Relaxed structures from a DFT study of Ti substituting for Al at the Σ5 (210)[001] symmetric tilt grain boundary in CsCl-type RuAl

They can include metastable forms and reference structures, such as a clean host or a free molecule. Learned potentials proposed many of the starting structures, and made any amorphous part.

A periodic cell (Al101Ru102Ti), relaxed in r2SCAN with the first 36 atoms held:
204
Lattice="8.9491 0 0 0 13.3405 0 0 0 23.1187" pbc="T T T"
Al 1.492 8.792 0.239
Al 4.475 8.792 0.239
Al 7.458 8.792 0.239
Ru 0 10.866 0.193
Ru 2.983 10.866 0.193
Ru 5.966 10.866 0.193
Al 1.492 2.019 0.323
Al 4.475 2.019 0.323
Al 7.458 2.019 0.323
Ru 0 4.009 0.529
Ru 2.983 4.009 0.529
Ru 5.966 4.009 0.529
Al 1.492 5.805 1.626
Al 4.475 5.805 1.626
Al 7.458 5.805 1.626
Al 1.492 12.457 1.63
Al 4.475 12.457 1.63
Al 7.458 12.457 1.63
Ru 0 7.885 1.984
Ru 2.983 7.885 1.984
Ru 5.966 7.885 1.984
Al 1.492 3.628 21.249
Al 4.475 3.628 21.249
Al 7.458 3.628 21.249
Ru 0 8.159 21.508
Ru 2.983 8.159 21.508
Ru 5.966 8.159 21.508
Ru 0 1.497 21.608
Ru 2.983 1.497 21.608
Ru 5.966 1.497 21.608
Al 1.492 12.789 22.153
Al 4.475 12.789 22.153
Al 7.458 12.789 22.153
Ru 1.492 6.187 22.344
Ru 4.475 6.187 22.344
Ru 7.458 6.187 22.344
Ru 0 1.167 2.051
Ru 2.983 1.167 2.051
Ru 5.966 1.167 2.051
Al 1.492 3.218 2.713
Al 4.475 3.218 2.713
Al 7.458 3.218 2.713
Al 1.492 9.861 2.737
Al 4.475 9.86 2.737
Al 7.458 9.86 2.737
Ru 0 5.166 3.465
Ru 2.983 5.166 3.465
Ru 5.966 5.166 3.465
Ru 0.001 11.797 3.462
Ru 2.983 11.797 3.462
Ru 5.966 11.797 3.462
Al 1.492 0.493 4.092
Al 4.475 0.493 4.092
Al 7.458 0.493 4.092
Al 1.492 7.201 4.057
Al 4.475 7.201 4.057
Al 7.458 7.201 4.057
Ru 0 2.489 4.705
Ru 2.983 2.489 4.705
Ru 5.966 2.489 4.705
Ru 0.001 9.169 4.722
Ru 2.983 9.169 4.722
Ru 5.967 9.169 4.722
Al 1.492 4.459 5.449
Al 4.474 4.458 5.449
Al 7.458 4.458 5.448
Al 1.492 11.109 5.519
Al 4.475 11.109 5.518
Al 7.458 11.109 5.518
Ru 0 6.505 6.05
Ru 2.983 6.505 6.05
Ru 5.966 6.504 6.05
Ru 0.001 13.133 6.074
Ru 2.983 13.133 6.074
Ru 5.967 13.133 6.074
Al 1.492 1.816 6.698
Al 4.475 1.816 6.699
Al 7.458 1.816 6.699
Al 1.491 8.492 6.703
Al 4.474 8.493 6.7
Al 7.458 8.493 6.7
Ru 0 3.793 7.436
Ru 2.983 3.793 7.436
Ru 5.966 3.794 7.436
Ru -0.001 10.397 7.547
Ru 2.984 10.397 7.547
Ru 5.966 10.397 7.547
Al 1.492 5.82 7.964
Al 4.473 5.819 7.963
Al 7.459 5.819 7.963
Al 1.492 12.479 8.034
Al 4.474 12.48 8.032
Al 7.459 12.481 8.032
Ru 0.001 1.162 8.723
Ru 2.983 1.162 8.723
Ru 5.966 1.162 8.724
Ru 2.984 7.784 8.807
Ru 5.966 7.783 8.799
Ru 8.947 7.784 8.807
Al 1.492 3.078 9.459
Al 4.472 3.077 9.457
Al 7.46 3.077 9.457
Al 1.492 9.712 9.675
Al 4.477 9.709 9.677
Al 7.456 9.709 9.677
Ru 0.001 5.175 9.944
Ru 2.984 5.175 9.944
Ru 5.967 5.17 9.94
Ru 2.987 11.837 10.041
Ru 5.966 11.838 10.039
Ru 8.946 11.838 10.041
Al 1.492 0.543 10.592
Al 4.474 0.545 10.593
Al 7.459 0.545 10.593
Ru 1.491 7.149 10.782
Ru 4.487 7.14 10.781
Ru 7.445 7.14 10.781
Ru 2.983 2.471 11.745
Ru 5.966 2.479 11.741
Ru 8.948 2.47 11.744
Al 1.492 4.546 11.798
Al 4.472 4.546 11.796
Al 7.461 4.545 11.796
Al 1.492 11.324 11.871
Al 4.478 11.319 11.876
Al 7.454 11.32 11.876
Ru 0.003 9.33 12.076
Ru 2.98 9.329 12.076
Ru 5.966 9.333 12.081
Al 1.491 0.895 13.186
Al 4.487 0.895 13.185
Al 7.444 0.895 13.185
Al 1.491 7.526 13.179
Al 4.481 7.534 13.177
Al 7.452 7.534 13.177
Ru 2.985 5.455 13.546
Ru 5.966 5.452 13.54
Ru 8.948 5.455 13.546
Ru 2.987 12.191 13.595
Ru 5.966 12.171 13.608
Ru 8.945 12.192 13.595
Al 1.492 3.479 14.299
Al 4.473 3.48 14.298
Al 7.46 3.48 14.298
Al 4.47 10.122 14.265
Al 7.463 10.122 14.265
Ti 1.491 10.126 14.353
Ru 2.984 1.541 15.02
Ru 5.966 1.545 15.027
Ru 8.947 1.541 15.02
Ru 2.992 8.151 15.027
Ru 5.966 8.175 15.02
Ru 8.94 8.151 15.028
Al 1.492 6.125 15.62
Al 4.487 6.122 15.621
Al 7.445 6.122 15.621
Al 1.491 12.845 15.647
Al 4.478 12.85 15.65
Al 7.454 12.85 15.649
Ru -0.001 4.167 16.285
Ru 2.985 4.167 16.285
Ru 5.966 4.159 16.287
Ru 5.966 10.847 16.259
Ru 2.998 10.856 16.287
Ru 8.935 10.856 16.287
Al 1.492 8.879 17.013
Al 4.481 8.876 17.013
Al 7.452 8.876 17.013
Al 1.492 2.228 17.083
Al 4.471 2.224 17.086
Al 7.462 2.224 17.086
Ru 0.001 0.2 17.634
Ru 2.982 0.199 17.634
Ru 5.966 0.206 17.637
Ru 0.003 6.835 17.611
Ru 2.981 6.836 17.611
Ru 5.966 6.831 17.612
Al 1.492 4.845 18.262
Al 4.474 4.845 18.263
Al 7.459 4.845 18.263
Al 1.492 11.523 18.272
Al 4.491 11.526 18.278
Al 7.442 11.526 18.278
Ru 0 9.543 18.996
Ru 2.983 9.543 18.995
Ru 5.966 9.539 19.003
Ru 0.001 2.941 19.115
Ru 2.983 2.941 19.115
Ru 5.966 2.941 19.113
Al 1.492 7.517 19.528
Al 4.473 7.517 19.525
Al 7.46 7.516 19.525
Al 1.492 0.856 19.595
Al 4.474 0.858 19.596
Al 7.458 0.858 19.596
Ru 0 12.174 20.289
Ru 2.984 12.174 20.289
Ru 5.966 12.175 20.294
Ru 0 5.551 20.365
Ru 2.984 5.551 20.365
Ru 5.966 5.552 20.365
Al 1.492 10.255 21.018
Al 4.473 10.255 21.021
Al 7.459 10.256 21.021

A periodic cell (Al101Ru102Ti), relaxed in r2SCAN with the first 36 atoms held:
204
Lattice="8.9491 0 0 0 13.3405 0 0 0 23.1187" pbc="T T T"
Al 1.492 8.792 0.239
Al 4.475 8.792 0.239
Al 7.458 8.792 0.239
Ru 0 10.866 0.193
Ru 2.983 10.866 0.193
Ru 5.966 10.866 0.193
Al 1.492 2.019 0.323
Al 4.475 2.019 0.323
Al 7.458 2.019 0.323
Ru 0 4.009 0.529
Ru 2.983 4.009 0.529
Ru 5.966 4.009 0.529
Al 1.492 5.805 1.626
Al 4.475 5.805 1.626
Al 7.458 5.805 1.626
Al 1.492 12.457 1.63
Al 4.475 12.457 1.63
Al 7.458 12.457 1.63
Ru 0 7.885 1.984
Ru 2.983 7.885 1.984
Ru 5.966 7.885 1.984
Al 1.492 3.628 21.249
Al 4.475 3.628 21.249
Al 7.458 3.628 21.249
Ru 0 8.159 21.508
Ru 2.983 8.159 21.508
Ru 5.966 8.159 21.508
Ru 0 1.497 21.608
Ru 2.983 1.497 21.608
Ru 5.966 1.497 21.608
Al 1.492 12.789 22.153
Al 4.475 12.789 22.153
Al 7.458 12.789 22.153
Ru 1.492 6.187 22.344
Ru 4.475 6.187 22.344
Ru 7.458 6.187 22.344
Ru 0 1.168 2.052
Ru 2.983 1.168 2.052
Ru 5.966 1.167 2.051
Al 1.492 3.22 2.713
Al 4.475 3.22 2.713
Al 7.458 3.22 2.713
Al 1.492 9.861 2.738
Al 4.475 9.861 2.738
Al 7.458 9.861 2.738
Ru 0 5.168 3.465
Ru 2.983 5.168 3.465
Ru 5.966 5.168 3.465
Ru 0 11.798 3.463
Ru 2.983 11.798 3.463
Ru 5.966 11.798 3.462
Al 1.492 0.494 4.094
Al 4.475 0.494 4.094
Al 7.458 0.494 4.093
Al 1.492 7.204 4.058
Al 4.474 7.204 4.057
Al 7.458 7.204 4.057
Ru 0 2.491 4.705
Ru 2.984 2.491 4.705
Ru 5.966 2.492 4.704
Ru 0.001 9.172 4.724
Ru 2.983 9.172 4.725
Ru 5.967 9.172 4.724
Al 1.492 4.462 5.448
Al 4.475 4.462 5.448
Al 7.458 4.462 5.448
Al 1.492 11.112 5.521
Al 4.475 11.112 5.521
Al 7.458 11.112 5.521
Ru 5.966 6.51 6.05
Ru 0 6.51 6.051
Ru 2.983 6.51 6.051
Ru 0 13.135 6.076
Ru 2.984 13.135 6.076
Ru 5.967 13.135 6.076
Al 1.492 1.821 6.697
Al 4.476 1.821 6.697
Al 7.457 1.821 6.697
Al 1.492 8.498 6.706
Al 4.475 8.498 6.705
Al 7.457 8.498 6.705
Ru 0.001 3.798 7.436
Ru 2.983 3.799 7.436
Ru 5.966 3.799 7.435
Ru 0 10.402 7.551
Ru 2.984 10.403 7.551
Ru 5.966 10.402 7.551
Al 1.492 5.827 7.963
Al 4.476 5.826 7.962
Al 7.456 5.826 7.962
Al 1.492 12.483 8.037
Al 4.476 12.483 8.038
Al 7.457 12.483 8.038
Ru 0 1.169 8.721
Ru 2.984 1.169 8.721
Ru 5.966 1.169 8.722
Ru 2.984 7.789 8.809
Ru 5.966 7.789 8.812
Ru 8.948 7.789 8.809
Al 1.492 3.083 9.458
Al 4.476 3.085 9.456
Al 7.457 3.085 9.456
Al 1.492 9.717 9.68
Al 4.475 9.717 9.682
Al 7.458 9.717 9.682
Ru -0.001 5.179 9.938
Ru 2.985 5.179 9.938
Ru 5.967 5.181 9.943
Ru 5.966 11.844 10.05
Ru 0.002 11.844 10.05
Ru 2.982 11.845 10.05
Al 1.492 0.558 10.586
Al 4.475 0.552 10.587
Al 7.458 0.552 10.587
Ru 1.49 7.149 10.788
Ru 4.469 7.146 10.789
Ru 7.463 7.147 10.789
Ru 5.966 2.473 11.748
Ru 0 2.477 11.773
Ru 2.983 2.478 11.773
Al 4.474 4.549 11.792
Al 7.46 4.549 11.792
Al 1.492 4.557 11.784
Al 1.492 11.322 11.886
Al 4.473 11.323 11.883
Al 7.459 11.323 11.883
Ru 0.001 9.329 12.078
Ru 2.982 9.329 12.078
Ru 5.966 9.338 12.08
Al 1.491 0.848 13.179
Al 4.482 0.869 13.181
Al 7.449 0.869 13.181
Al 1.492 7.546 13.186
Al 4.486 7.547 13.183
Al 7.447 7.547 13.183
Ru 2.989 5.477 13.537
Ru 5.966 5.455 13.541
Ru 8.944 5.478 13.536
Ru 2.987 12.165 13.617
Ru 5.966 12.161 13.612
Ru 8.945 12.165 13.617
Ti 1.492 3.45 14.337
Al 4.472 3.468 14.275
Al 7.46 3.468 14.275
Al 1.491 10.12 14.277
Al 4.474 10.12 14.274
Al 7.458 10.12 14.274
Ru 2.992 1.509 15.026
Ru 5.966 1.536 15.018
Ru 8.939 1.51 15.025
Ru 2.985 8.172 15.024
Ru 5.966 8.176 15.027
Ru 8.947 8.172 15.024
Al 1.492 6.142 15.611
Al 4.482 6.142 15.615
Al 7.45 6.142 15.614
Al 1.491 12.826 15.661
Al 4.488 12.822 15.663
Al 7.444 12.823 15.662
Ru 2.991 4.173 16.282
Ru 5.967 4.163 16.27
Ru 8.941 4.173 16.282
Ru 2.984 10.842 16.271
Ru 5.966 10.834 16.275
Ru 8.948 10.842 16.271
Al 1.492 8.875 17.013
Al 4.472 8.87 17.016
Al 7.461 8.87 17.016
Al 1.492 2.23 17.076
Al 4.48 2.227 17.083
Al 7.453 2.226 17.083
Ru 0.003 0.207 17.637
Ru 2.98 0.207 17.637
Ru 5.966 0.203 17.639
Ru 0.001 6.824 17.609
Ru 2.983 6.824 17.609
Ru 5.967 6.83 17.613
Al 1.492 4.843 18.269
Al 4.49 4.844 18.273
Al 7.444 4.844 18.273
Al 1.492 11.52 18.262
Al 4.473 11.52 18.263
Al 7.459 11.52 18.263
Ru 0.001 9.541 19.002
Ru 2.983 9.542 19.002
Ru 5.966 9.543 19.001
Ru 0 2.941 19.106
Ru 2.985 2.941 19.106
Ru 5.967 2.934 19.113
Al 1.492 7.514 19.524
Al 4.474 7.517 19.525
Al 7.458 7.517 19.525
Al 1.492 0.86 19.599
Al 4.473 0.856 19.597
Al 7.46 0.857 19.597
Ru 0.001 12.172 20.287
Ru 2.983 12.172 20.287
Ru 5.967 12.172 20.287
Ru 0 5.551 20.364
Ru 2.984 5.551 20.364
Ru 5.966 5.553 20.367
Al 1.492 10.255 21.023
Al 4.474 10.256 21.022
Al 7.458 10.256 21.022

A periodic cell (Al101Ru102Ti), relaxed in r2SCAN with the first 36 atoms held:
204
Lattice="8.9491 0 0 0 13.3405 0 0 0 23.1187" pbc="T T T"
Al 1.492 8.792 0.239
Al 4.475 8.792 0.239
Al 7.458 8.792 0.239
Ru 0 10.866 0.193
Ru 2.983 10.866 0.193
Ru 5.966 10.866 0.193
Al 1.492 2.019 0.323
Al 4.475 2.019 0.323
Al 7.458 2.019 0.323
Ru 0 4.009 0.529
Ru 2.983 4.009 0.529
Ru 5.966 4.009 0.529
Al 1.492 5.805 1.626
Al 4.475 5.805 1.626
Al 7.458 5.805 1.626
Al 1.492 12.457 1.63
Al 4.475 12.457 1.63
Al 7.458 12.457 1.63
Ru 0 7.885 1.984
Ru 2.983 7.885 1.984
Ru 5.966 7.885 1.984
Al 1.492 3.628 21.249
Al 4.475 3.628 21.249
Al 7.458 3.628 21.249
Ru 0 8.159 21.508
Ru 2.983 8.159 21.508
Ru 5.966 8.159 21.508
Ru 0 1.497 21.608
Ru 2.983 1.497 21.608
Ru 5.966 1.497 21.608
Al 1.492 12.789 22.153
Al 4.475 12.789 22.153
Al 7.458 12.789 22.153
Ru 1.492 6.187 22.344
Ru 4.475 6.187 22.344
Ru 7.458 6.187 22.344
Ru 0.001 1.168 2.049
Ru 2.983 1.168 2.049
Ru 5.966 1.168 2.048
Al 1.492 3.221 2.711
Al 4.475 3.221 2.712
Al 7.458 3.221 2.712
Al 1.492 9.863 2.736
Al 4.474 9.862 2.735
Al 7.459 9.862 2.736
Ru 0.001 5.169 3.464
Ru 2.983 5.169 3.464
Ru 5.966 5.169 3.464
Ru 0 11.8 3.46
Ru 2.984 11.8 3.46
Ru 5.966 11.799 3.46
Al 1.492 0.496 4.093
Al 4.474 0.5 4.086
Al 7.459 0.499 4.086
Al 1.492 7.206 4.056
Al 4.475 7.206 4.055
Al 7.458 7.206 4.055
Ru 0.001 2.494 4.703
Ru 2.983 2.494 4.703
Ru 5.967 2.495 4.702
Ru 0.001 9.173 4.722
Ru 2.983 9.174 4.722
Ru 5.966 9.174 4.721
Al 1.492 4.464 5.447
Al 4.474 4.464 5.447
Al 7.458 4.464 5.447
Al 1.492 11.116 5.516
Al 4.476 11.113 5.516
Al 7.458 11.113 5.516
Ru 0 6.512 6.047
Ru 2.983 6.512 6.047
Ru 5.966 6.512 6.046
Ru 2.99 13.14 6.07
Ru 5.967 13.143 6.061
Ru 8.943 13.14 6.07
Al 1.492 1.821 6.697
Al 4.476 1.826 6.693
Al 7.457 1.826 6.694
Al 1.492 8.501 6.704
Al 4.476 8.501 6.701
Al 7.456 8.501 6.701
Ru 0.001 3.8 7.435
Ru 2.982 3.8 7.435
Ru 5.966 3.802 7.434
Ru 2.984 10.407 7.547
Ru 5.966 10.41 7.548
Ru 8.948 10.407 7.548
Al 1.492 5.827 7.96
Al 4.477 5.823 7.957
Al 7.455 5.823 7.957
Al 1.492 12.504 8.001
Al 4.499 12.493 8.022
Al 7.434 12.493 8.022
Ru 2.989 1.172 8.726
Ru 5.966 1.18 8.72
Ru 8.945 1.173 8.726
Ru 2.991 7.783 8.799
Ru 5.966 7.788 8.8
Ru 8.941 7.784 8.799
Al 1.492 3.099 9.453
Al 4.476 3.096 9.457
Al 7.457 3.096 9.457
Al 1.492 9.691 9.641
Al 4.49 9.716 9.679
Al 7.442 9.715 9.68
Ru 0 5.189 9.941
Ru 2.985 5.189 9.942
Ru 5.967 5.191 9.944
Ru 0.007 11.857 10.004
Ru 2.977 11.858 10.004
Ru 5.966 11.854 10.081
Al 1.492 0.612 10.586
Al 4.485 0.569 10.592
Al 7.448 0.569 10.591
Ru 1.491 7.163 10.787
Ru 4.47 7.156 10.784
Ru 7.461 7.156 10.784
Ru 2.987 2.5 11.768
Ru 5.966 2.484 11.759
Ru 8.945 2.5 11.767
Al 1.492 4.569 11.795
Al 4.477 4.561 11.796
Al 7.456 4.562 11.796
Al 4.437 11.337 11.889
Al 7.495 11.337 11.889
Ti 1.492 11.385 11.87
Ru 0.02 9.337 12.117
Ru 2.963 9.338 12.118
Ru 5.966 9.355 12.091
Al 1.491 0.871 13.18
Al 4.474 0.876 13.189
Al 7.458 0.876 13.188
Al 1.492 7.514 13.197
Al 4.485 7.53 13.186
Al 7.447 7.53 13.186
Ru 2.986 5.452 13.548
Ru 8.946 5.451 13.548
Ru 5.966 5.449 13.55
Ru 5.966 12.172 13.594
Ru 0.003 12.155 13.683
Ru 2.98 12.155 13.683
Al 1.492 3.468 14.278
Al 4.473 3.469 14.287
Al 7.46 3.469 14.287
Al 1.492 10.088 14.315
Al 4.495 10.106 14.284
Al 7.437 10.106 14.284
Ru 0.001 1.531 15.016
Ru 2.981 1.531 15.017
Ru 5.966 1.539 15.021
Ru 2.99 8.16 15.029
Ru 5.966 8.158 15.034
Ru 8.942 8.159 15.029
Al 1.492 6.129 15.622
Al 4.474 6.125 15.624
Al 7.458 6.125 15.624
Al 1.491 12.854 15.698
Al 4.492 12.851 15.68
Al 7.439 12.851 15.679
Ru 0.003 4.158 16.278
Ru 2.981 4.158 16.278
Ru 5.966 4.16 16.28
Ru 2.987 10.841 16.278
Ru 5.966 10.846 16.274
Ru 8.945 10.841 16.278
Al 1.492 8.87 17.013
Al 4.476 8.874 17.015
Al 7.456 8.874 17.015
Al 1.491 2.218 17.082
Al 4.475 2.223 17.082
Al 7.458 2.223 17.082
Ru 2.988 0.202 17.649
Ru 8.944 0.202 17.649
Ru 0.001 6.827 17.615
Ru 2.983 6.827 17.615
Ru 5.967 6.826 17.616
Ru 5.966 0.204 17.654
Al 1.492 4.837 18.26
Al 4.474 4.838 18.26
Al 7.459 4.837 18.259
Al 1.492 11.517 18.266
Al 4.475 11.514 18.268
Al 7.457 11.514 18.268
Ru 0.001 9.538 19.003
Ru 2.983 9.538 19.003
Ru 5.966 9.538 19.003
Ru 0.001 2.938 19.113
Ru 2.983 2.938 19.113
Ru 5.966 2.939 19.113
Al 1.492 7.513 19.528
Al 4.475 7.513 19.528
Al 7.458 7.513 19.529
Al 1.492 0.856 19.6
Al 4.474 0.858 19.605
Al 7.458 0.859 19.605
Ru 0.001 12.171 20.289
Ru 2.983 12.171 20.289
Ru 5.966 12.17 20.29
Ru 0 5.55 20.364
Ru 2.984 5.55 20.364
Ru 5.966 5.55 20.364
Al 1.492 10.256 21.023
Al 4.475 10.255 21.023
Al 7.458 10.255 21.023

A periodic cell (Al101Ru102Ti), relaxed in r2SCAN with the first 36 atoms held:
204
Lattice="8.9491 0 0 0 13.3405 0 0 0 23.1187" pbc="T T T"
Al 1.492 8.792 0.239
Al 4.475 8.792 0.239
Al 7.458 8.792 0.239
Ru 0 10.866 0.193
Ru 2.983 10.866 0.193
Ru 5.966 10.866 0.193
Al 1.492 2.019 0.323
Al 4.475 2.019 0.323
Al 7.458 2.019 0.323
Ru 0 4.009 0.529
Ru 2.983 4.009 0.529
Ru 5.966 4.009 0.529
Al 1.492 5.805 1.626
Al 4.475 5.805 1.626
Al 7.458 5.805 1.626
Al 1.492 12.457 1.63
Al 4.475 12.457 1.63
Al 7.458 12.457 1.63
Ru 0 7.885 1.984
Ru 2.983 7.885 1.984
Ru 5.966 7.885 1.984
Al 1.492 3.628 21.249
Al 4.475 3.628 21.249
Al 7.458 3.628 21.249
Ru 0 8.159 21.508
Ru 2.983 8.159 21.508
Ru 5.966 8.159 21.508
Ru 0 1.497 21.608
Ru 2.983 1.497 21.608
Ru 5.966 1.497 21.608
Al 1.492 12.789 22.153
Al 4.475 12.789 22.153
Al 7.458 12.789 22.153
Ru 1.492 6.187 22.344
Ru 4.475 6.187 22.344
Ru 7.458 6.187 22.344
Ru 0.001 1.165 2.051
Ru 2.983 1.165 2.051
Ru 5.966 1.165 2.051
Al 1.492 3.214 2.717
Al 4.472 3.216 2.712
Al 7.46 3.216 2.712
Al 1.492 9.86 2.737
Al 4.475 9.859 2.737
Al 7.457 9.859 2.737
Ru 0.001 5.162 3.465
Ru 2.983 5.162 3.465
Ru 5.966 5.161 3.465
Ru 0 11.794 3.461
Ru 2.984 11.794 3.461
Ru 5.966 11.794 3.46
Al 1.492 0.487 4.097
Al 4.473 0.487 4.094
Al 7.46 0.487 4.094
Al 1.492 7.195 4.058
Al 4.474 7.195 4.058
Al 7.458 7.196 4.058
Ru -0.001 2.482 4.708
Ru 2.984 2.482 4.708
Ru 5.966 2.484 4.7
Ru 0.001 9.162 4.719
Ru 2.983 9.162 4.719
Ru 5.966 9.162 4.72
Al 1.492 4.447 5.454
Al 4.474 4.449 5.452
Al 7.459 4.449 5.452
Al 1.492 11.103 5.511
Al 4.476 11.102 5.517
Al 7.458 11.102 5.516
Ru 5.966 6.494 6.049
Ru 0 6.492 6.051
Ru 2.982 6.492 6.051
Ru 0.001 13.127 6.085
Ru 2.983 13.127 6.085
Ru 5.967 13.126 6.074
Al 1.492 1.809 6.695
Al 4.484 1.811 6.693
Al 7.449 1.811 6.693
Al 1.492 8.477 6.699
Al 4.475 8.481 6.697
Al 7.457 8.481 6.697
Ru 0.002 3.774 7.449
Ru 2.981 3.774 7.449
Ru 5.966 3.781 7.441
Ru 0.002 10.381 7.541
Ru 2.981 10.381 7.541
Ru 5.966 10.384 7.545
Al 1.492 5.807 7.968
Al 4.473 5.801 7.962
Al 7.46 5.801 7.962
Al 1.492 12.448 8.024
Al 4.486 12.467 8.027
Al 7.447 12.467 8.028
Ru 0.008 1.145 8.747
Ru 2.976 1.145 8.747
Ru 5.966 1.155 8.738
Ru 2.986 7.769 8.803
Ru 5.966 7.761 8.794
Ru 8.946 7.769 8.804
Al 1.492 3.092 9.475
Al 4.479 3.077 9.47
Al 7.454 3.077 9.469
Al 1.492 9.679 9.672
Al 4.494 9.678 9.679
Al 7.438 9.678 9.679
Ru 5.967 5.173 9.946
Ru 2.987 5.175 9.953
Ru 8.946 5.176 9.953
Ru 3.001 11.791 10.025
Ru 5.966 11.826 10.044
Ru 8.932 11.791 10.026
Ti 1.492 0.471 10.589
Al 4.486 0.531 10.615
Al 7.447 0.531 10.615
Ru 1.492 7.144 10.789
Ru 4.482 7.146 10.789
Ru 7.449 7.146 10.789
Ru 2.989 2.488 11.748
Ru 8.943 2.488 11.748
Ru 5.966 2.479 11.75
Al 1.492 4.555 11.808
Al 4.482 4.56 11.805
Al 7.451 4.56 11.805
Al 1.492 11.281 11.866
Al 4.482 11.313 11.88
Al 7.45 11.313 11.88
Ru 2.99 9.323 12.081
Ru 5.966 9.329 12.099
Ru 8.942 9.323 12.081
Al 1.491 0.936 13.223
Al 4.471 0.907 13.196
Al 7.46 0.907 13.197
Al 1.491 7.545 13.189
Al 4.477 7.542 13.192
Al 7.456 7.542 13.192
Ru 2.985 5.469 13.548
Ru 8.948 5.468 13.548
Ru 5.966 5.468 13.553
Ru 0.008 12.205 13.572
Ru 2.975 12.205 13.572
Ru 5.966 12.189 13.603
Al 1.492 3.501 14.313
Al 4.476 3.495 14.306
Al 7.457 3.495 14.306
Al 1.491 10.143 14.273
Al 4.468 10.14 14.273
Al 7.464 10.141 14.273
Ru 2.988 1.559 15.044
Ru 5.965 1.553 15.03
Ru 8.943 1.559 15.043
Ru 0.001 8.189 15.026
Ru 2.982 8.189 15.025
Ru 5.966 8.189 15.029
Al 1.492 6.152 15.62
Al 4.474 6.153 15.623
Al 7.458 6.152 15.623
Al 1.491 12.852 15.644
Al 4.471 12.851 15.645
Al 7.461 12.851 15.645
Ru 0 4.183 16.289
Ru 2.984 4.183 16.289
Ru 5.966 4.183 16.288
Ru 0 10.864 16.261
Ru 2.983 10.864 16.26
Ru 5.966 10.861 16.262
Al 1.492 8.892 17.01
Al 4.474 8.891 17.011
Al 7.458 8.891 17.011
Al 1.492 2.243 17.094
Al 4.478 2.242 17.092
Al 7.455 2.242 17.092
Ru 0 0.212 17.635
Ru 2.982 0.212 17.635
Ru 5.966 0.212 17.635
Ru 0.001 6.843 17.613
Ru 2.983 6.843 17.613
Ru 5.967 6.843 17.614
Al 1.492 4.853 18.266
Al 4.475 4.853 18.266
Al 7.458 4.853 18.266
Al 1.492 11.529 18.257
Al 4.475 11.529 18.257
Al 7.457 11.529 18.257
Ru 0.001 9.551 18.998
Ru 2.983 9.551 18.998
Ru 5.966 9.551 18.999
Ru 0 2.947 19.118
Ru 2.984 2.947 19.118
Ru 5.967 2.947 19.117
Al 1.492 7.525 19.526
Al 4.475 7.525 19.527
Al 7.458 7.525 19.527
Al 1.492 0.861 19.597
Al 4.475 0.861 19.596
Al 7.458 0.861 19.596
Ru 0 12.176 20.284
Ru 2.984 12.176 20.285
Ru 5.966 12.176 20.284
Ru 0.001 5.557 20.364
Ru 2.983 5.557 20.364
Ru 5.966 5.557 20.364
Al 1.492 10.258 21.021
Al 4.475 10.258 21.022
Al 7.458 10.258 21.022
